First-principles data

We ran r2SCAN+rVV10 on one H2O molecule in a-TiSi₂O₆ (guest stationary in the most stable position of one cell, its centre 2.14 Å from the nearest atom of the empty glass, nearest guest–host pair O–Ti at 2.24 Å) (remark: a learned potential made the glass; bonds of the glass change) and found that its Bader charge of the molecule is 0.04 e, its longest bond length in the molecule is 0.972 Å, its largest displacement of an atom of the glass is 0.61 Å and its strain energy of the glass is 0.51 eV.